Computed values

With ωB97M-V without VV10//ωB97X-D3(BJ), we obtain for gaseous MgI (name: magnesium monoiodide) (remark: not checked against measurements) a mean static electronic polarisability of 12.6 Å^3. With harmonic transition-state theory on RPBE//rev-vdW-DF2, we obtain for CCHCHCHC(C)CHC* → CCHC(C)CHCHCC* + H* on Ru(0001) precovered with 2.0 CN/nm² (1.02 nm² cell) a 200 °C forward rate constant, log10(k/s⁻¹) of -1.1, a 300 °C forward rate constant, log10(k/s⁻¹) of 1.5, a 400 °C forward rate constant, log10(k/s⁻¹) of 3.3 and a common logarithm of the rate constant of the back reaction in s⁻¹ per site, at 300 °C and unit coverages of 4.4. Calculations on ZrCl4 adsorbed on α-cristobalite SiO2(101) with 4.9 single silanols per nm² (coverage 0.61 per nm², intact) with HSE06-D3//r²SCAN+rVV10 (remark: the same calculation in r2SCAN+rVV10 missed its lab check) yield an adsorption energy, defined as E(adsorbate/surface) − E(surface) − E(free adsorbate) of -1.10 eV. With CCSD(T)//PBE0-D3(BJ), we obtain for the gas-phase reaction Mo(OMe)4 → Mo(OMe)3 + OMe (remark: not checked against measurements; a ground state's spin is unsure) a bond dissociation enthalpy (BDE) at 298 K of 319.2 kJ mol⁻¹. Calculations on the aqueous conversion of [Al(C2O4)(OH)(H2O)3] (octahedral, singlet, ligand bound by 2 carboxyl O) to [Al(C2O4)(OH)(H2O)2] (trigonal bipyramidal, singlet, ligand bound by 2 carboxyl O) (balanced by liquid water; ligand, in any protonation state: oxalate) with r²SCAN-D4/SMD//B3LYP-D4 with no outer waters (remark: not checked against measurements) yield a standard Gibbs energy difference (products − reactants) at 25 °C of 12.6 kJ mol⁻¹. Calculations on a free pair of neutral fluorine and calcium atoms (lowest electronic state found, relative to the separate atoms) with scalar-relativistic r²SCAN (remark: not checked against measurements) yield an E$_{int}$ at R = 0.4 Å of 842.0 eV, an E$_{int}$ at R = 0.45 Å of 631.5 eV, an E$_{int}$ at R = 0.5 Å of 471.0 eV, an E$_{int}$ at R = 0.6 Å of 257.6 eV, an E$_{int}$ at R = 0.7 Å of 143.4 eV and an E$_{int}$ at R = 0.8 Å of 82.65 eV. With r²SCAN+rVV10, we obtain for HBr adsorbed on Si(111), with one H on each top Si atom (coverage 0.87 per nm², intact) a Q$_{Bader}$(adsorbate), net of -0.02 e and an adsorbate-induced shift of the vacuum level of 0.25 eV. With LAK on r²SCAN geometries, we obtain for an H atom (neighbours Zn at 1.71 Å (which has 3 O), In at 1.98 Å (5 O); nearest O at 2.46 and 2.57 Å) at interstitial H (charge 0; as H on metal; nearest metals Zn at 1.7 Å, In at 2.0 Å, Zn at 2.7 Å, In at 2.8 Å and Zn at 3.2 Å) in amorphous In-Ga-Zn-O (In:Ga:Zn = 1:1:4) (remark: a learned potential made the glass; the structure isn't a minimum in HSE06; this form is never the stable one in HSE06) an isotropic hyperfine constant A$_{iso}$ of ¹H of 368 MHz, a weakest principal hyperfine coupling to the hydrogen-1 nucleus of 367 MHz, a ¹H hyperfine interaction along the principal axis of second-strongest coupling of 368 MHz and a principal hyperfine parameter A$_{ii}$ of ¹H (largest in magnitude) of 369 MHz. With DD-PBE0 on HSE06 geometries, we obtain for an As atom occupying an O lattice site in monoclinic zirconia (charge 0, spin 1/2, on the O site with 3 Zr at a mean 2.09 Å, about C1 symmetry, nucleus: O with 4 Zr at 2.14 to 2.36 Å, 3.02 Å from the atom with the most spin) (remark: this charge is never the stable one) a ¹⁷O isotropic hyperfine coupling constant of -14.5 MHz, an electron–nuclear dipolar coupling constant T for ¹⁷O (A∥ = A$_{iso}$ + 2T) of -3.22 MHz, a C$_Q$(¹⁷O) of -0.94 MHz and a net spin within the atom's Voronoi cell of 0.027 electrons. With RPBE, we obtain for the C54 TiSi2(001) / 4 atomic planes of rock-salt TiN(001) / C54 TiSi2(001) junction (listed from the bottom up, matched at 5:12:5 surface cells, strained by up to 3.9%, each crystal's close-packed rows turned from the last one's by 15° then 15°, with a the shortest axis and c the longest) (remark: the same calculation in r2SCAN missed its lab check; an idealized interface) a work of adhesion between the TiN and the upper TiSi$_2$ of 1.09 J m-2. With r²SCAN ΔSCF on r²SCAN+rVV10 geometries, we obtain for a C atom (bonded to 2 C and N) of intact adsorbed aniline on bare Cu(111) surface (coverage 1.14 per nm²) (remark: not checked against measurements) a core-level C 1s binding-energy shift (relative to C bonded to N and 2 C in gaseous aniline, after adding the adsorbate-free surface's work function) of -0.68 eV, an initial-state part of the C 1s shift (relative to C bonded to N and 2 C in gaseous aniline, after adding the adsorbate-free surface's work function) of 1.99 eV and a final-state (screening) part of the C 1s shift (relative to C bonded to N and 2 C in gaseous aniline, after adding the adsorbate-free surface's work function) of -2.67 eV. With r²SCAN on r²SCAN+rVV10 geometries, we obtain for the reaction Si-C + NH3 → Si-NH2 + H-C of one molecule with one Si-C bond in non-crystalline SiCN hydrogenated to 21 at.% H (cell formula Si$_{46}$N$_{32}$C$_{26}$H$_{28}$) (at the bond with the lowest transition state found) (remark: barely checked against measurements; the glass is a bond-switching model; this glass's gap and easiest reactions may be those of defects; probably about 0.2 eV too low, to judge by coupled cluster on molecules) an E$_{TS}$ − E(lowest state of the molecule beside the bond) of 0.62 eV.